DFT results

crystal & space group & system & theory & remark & result \\
\hline
CrAuSe4 (chromium gold selenide) & #10 & niobium incorporated on the chromium sublattice, 1 of 4 replaced & DFT-PBEsol & doubtful: the moment doesn't fit the electron count, so bands are partly filled on this k-mesh & density of states within about 0.4 eV of the Fermi level 0.346 states/eV per atom; spin polarisation near the Fermi level 2.67 %; net spin moment of the cell 2.833 μB; largest spin moment on one atom 2.650 μB \\
Pt4Cu3Sn intermetallic & #139 & neutral interstitial nitrogen, 32-atom supercell & BLYP & - & density of states within about 0.4 eV of the Fermi level 0.389 states/eV per atom \\
Pt2Au19Cu14 intermetallic & #148 & far configuration & DFT-PBEsol & - & density of states within about 0.4 eV of the Fermi level 0.315 states/eV per atom \\
RuCoNiAl intermetallic & #119 & neutral nickel-on-ruthenium antisite defect, 32-atom supercell & HISS & - & density of states within about 0.4 eV of the Fermi level 0.258 states/eV per atom; spin polarisation near the Fermi level -5.50 %; net spin moment of the cell 30.1 μB; largest spin moment on one atom 2.344 μB \\
Ruddlesden-Popper Sr3Fe2O6 & I4/mmm & Cd substituting for Fe, 1 in 8 & vdW-DF2 & not the ground state & density of states within about 0.4 eV of the Fermi level 0.447 states/eV per atom; net spin moment of the cell 29.66 μB; largest spin moment on one atom 3.392 μB \\
T′-phase La2CuO4 & - & bromine incorporated on the oxygen sublattice (4-fold site), 12.5% Br doping & DFT-r2SCAN & - & density of states within about 0.4 eV of the Fermi level 0.235 states/eV per atom \\
Au5Zn4Ge (gold zinc germanide) & #123 & neutral gold-on-zinc antisite defect (next to 8 Au, 1 Ge and 5 Zn), 40-atom supercell & DFT-PBEsol & - & density of states within about 0.4 eV of the Fermi level 0.242 states/eV per atom \\
Ti2AgAl3 intermetallic & #12 & copper incorporated on the silver sublattice, 1 of 6 replaced & DFT-PBEsol & - & density of states within about 0.4 eV of the Fermi level 0.526 states/eV per atom \\